First-principles data

crystal & symmetry & case & theory & result \\
\hline
stannite-type CZSiS & - & biaxial ε$_{∥}$ = +0.8%, (110) plane & PET-OMat-S (machine-learned potential) & energy relative to the unstrained cell 1.100 meV/atom; mean in-plane stress, positive in tension 1.175 GPa \\
V5Mn4Cu & P4/mmm & at 6 GPa & optB86b-vdW & density of states within about 0.2 eV of the Fermi level 0.569 states/eV per atom \\
Pb$_{2}$ZnBa & I4/mmm & - & MACE-MPA-0 (machine-learned potential) & formation energy -0.3 eV per atom \\
ordered Cd$_{0.8}$Hg$_{0.2}$Se$_{0.4}$Te$_{0.6}$ & R3m & under an applied pressure of 4 GPa & HSE & theoretical band gap 0.9 eV \\